With r2SCAN-L, we obtain for Al2GaIn2As5(100) surface (space group C2) (9.2 Å film) a calculated direct band gap of 1.062 eV.
Calculations on an ultrathin sheet of NiC4N2H8O4 (space group C2/m) (2 layers) with r2SCAN yield an electron effective mass of 2.86 m0.